Computed values

Cl_S defect in freestanding single-layer 2H-MoS<sub>2</sub> at −2% biaxial strain by rev-vdW-DF2 (remark: not checked against measurements) => neutral formation energy with elemental references Cl<sub>2</sub> gas and α-sulfur 1.16 eV